First-principles data

We ran VASP (PBEsol with hybrid band edges) on Al-doped 4H-SiC (10^18.9 cm⁻³) grown at 1525 °C with an anion share of 0.8 and found that its log10 of the holes per cm³ is 16.54, its acceptor level is 0.354 eV, its log10 of the compensating charge per cm³ is 15.57 and its supersaturation is -0.226 eV.

We ran HSE (33% exact exchange) defect energies in mass action on GaAs, doped with 10^18.36 cm⁻³ Be, grown at 500 °C with anion share 0.57 and found that its log10 of the holes per cm³ is 18.36 and its supersaturation is -0.307 eV.